Computed values

one O atom on free-standing graphene with a six-atom hole (one ring) whose 6 rim atoms are replaced by O, at its landing site by r2SCAN+rVV10 -> distance from the sheet's mid-plane 1.40 Å, Bader charge of O -0.89 e, magnetic moment in the PAW sphere of O 0.00 μB, shortest distance from the guest O to the sheet's C 1.45 Å, largest displacement of an atom of the sheet 0.26 Å, net spin moment 0.00 μB